Calculated properties

orthorhombic ScGe2NbO6 (No. 38), -1% (001) biaxial strain by DFT (PBE) -> total energy per atom referenced to zero strain 1.705 meV atom⁻¹, mean in-plane stress (negative in compression) -1.782 GPa
rhombohedral PbRe2O6 (No. 166), +2.4% uniaxial deformation along [0001], cell otherwise fixed by PET-MAD-S 1.6 (machine-learned potential) -> total energy per atom referenced to zero strain 8.533 meV atom⁻¹, uniaxial stress (tension positive) 8.878 GPa